Computed values

| Formula | System | Theory | Remark | C_Q(²H) [MHz] | EFG tensor asymmetry |
|---|---|---|---|---|---|
| amorphous In-Ga-Zn oxide (In:Ga:Zn = 2:3:1) | H atom (neighbours Zn at 1.64 Å (which has 3 O), Zn at 1.66 Å (3 O); nearest O at 2.48 and 2.77 Å) at an O vacancy holding one H (charge -1; as H on metal; the missing O was bonded to 1 In, 1 Ga and 2 Zn; nearest metals Zn at 1.8 Å, Zn at 1.9 Å, Ga at 2.1 Å, In at 2.4 Å and In at 3.4 Å) | HSE06 on r²SCAN geometries | such values missed their lab check, which had only other elements; a learned potential made the glass; metals trap two of the electrons, and in HSE06 such forms are almost never as stable as charge +1; the sign means little, as η is near 1 | -0.045 | 0.90 |
| amorphous In-Ga oxide (In:Ga = 1:5) | H atom (neighbours Ga at 1.52 Å (which has 3 O); nearest O at 2.44 and 2.44 Å) at interstitial H (charge -1; as H on metal; nearest metals Ga at 1.5 Å, Ga at 2.6 Å, Ga at 2.7 Å, In at 2.8 Å and Ga at 3.1 Å) | r2SCAN | such values missed their lab check, which had only other elements; a learned potential made the glass; usually not the lowest form at this charge; includes a lasting rearrangement of the glass | 0.089 | 0.08 |
| Ga-Zn-O in the amorphous phase (Ga:Zn at. ratio 2:1) | H atom (of a hydroxyl; nearest O at 1.000 and 1.60 Å; its O has Ga at 1.90 Å (which has 4 O), Zn at 2.11 Å (5 O), Zn at 2.14 Å (5 O)) at interstitial H (charge +1; as a hydroxyl; nearest metals Ga at 2.3 Å, Zn at 2.4 Å, Ga at 2.5 Å, Ga at 2.5 Å and Zn at 2.6 Å) | LAK on r²SCAN geometries | such values missed their lab check, which had only other elements; a learned potential made the glass | 0.184 | 0.14 |
| In-Ga-Zn oxide (amorphous, 1:4:1 metal atomic ratio) | H atom (neighbours In at 1.75 Å (which has 5 O); nearest O at 2.40 and 2.48 Å) at interstitial H (charge -1; as H on metal; nearest metals In at 1.7 Å, Ga at 2.6 Å, In at 2.7 Å, Ga at 2.8 Å and Zn at 2.8 Å) | r2SCAN | such values missed their lab check, which had only other elements; a learned potential made the glass; usually not the lowest form at this charge | 0.058 | 0.10 |
| In-Zn-O in the amorphous phase (In:Zn at. ratio 1:2) | H atom (of a hydroxyl; nearest O at 0.993 and 2.55 Å; its O has Zn at 1.96 Å (which has 4 O), Zn at 2.00 Å (5 O), In at 2.20 Å (6 O); H at 1.54 Å) at two interstitial H from a split H2 (charge 0; as one H on metal and a hydroxyl; the metals nearest to either H are Zn at 1.6 Å, Zn at 2.4 Å, Zn at 2.4 Å, Zn at 2.5 Å and In at 2.6 Å) | LAK on r²SCAN geometries | such values missed their lab check, which had only other elements; a learned potential made the glass | 0.207 | 0.07 |
| amorphous In-Ga-Zn oxide (In:Ga:Zn = 3:1:1) | H atom (neighbours In at 1.82 Å (which has 4 O), In at 1.93 Å (5 O); nearest O at 2.64 and 2.68 Å) at an O vacancy with one H 3.9 Å away (charge +1; as H on metal; the missing O was bonded to 1 In and 3 Zn; the metals nearest to the vacant site are Zn at 2.0 Å, Zn at 2.1 Å, Zn at 2.4 Å, In at 2.5 Å and In at 3.0 Å) | LAK on r²SCAN geometries | such values missed their lab check, which had only other elements; a learned potential made the glass | 0.065 | 0.24 |
| In-Ga-Zn oxide (amorphous, 1:2:1 metal atomic ratio) | H atom (neighbours Zn at 1.66 Å (which has 3 O), In at 1.87 Å (5 O); nearest O at 2.69 and 2.70 Å) at an O vacancy holding one H (charge +1; as H on metal; the missing O was bonded to 1 In and 2 Zn; nearest metals Zn at 1.9 Å, In at 1.9 Å, Zn at 1.9 Å, Ga at 3.5 Å and Ga at 3.7 Å) | HSE06 on r²SCAN geometries | such values missed their lab check, which had only other elements; a learned potential made the glass; includes a lasting rearrangement of the glass | 0.077 | 0.09 |
| In-Ga-O in the amorphous phase (In:Ga at. ratio 2:1) | H atom (of a hydroxyl; nearest O at 0.994 and 1.72 Å; its O has Ga at 1.87 Å (which has 5 O), In at 2.16 Å (6 O)) at interstitial H (charge -1; as a hydroxyl; nearest metals Ga at 2.4 Å, In at 2.6 Å, Ga at 2.8 Å, In at 3.0 Å and In at 3.1 Å) | LAK on r²SCAN geometries | such values missed their lab check, which had only other elements; a learned potential made the glass; metals trap two of the electrons, and in HSE06 such forms are almost never as stable as charge +1 | 0.204 | 0.07 |